DFT results

| crystal | symmetry | system | method | remark | calculated smallest direct gap [eV] |
|---|---|---|---|---|---|
| (0 1 0)-oriented Bi2Sb2S3Te3 surface | No. 8 | 6.2-Å-thick slab | DFT-HSE06 | doubtful: the cell's symmetry or starting geometry may have kept it from a lower structure | 0.675 |
| (0 1 0)-oriented Cd3SSeTe surface | No. 44 | 4.4-Å-thick slab | HSE06@PBE | - | 2.347 |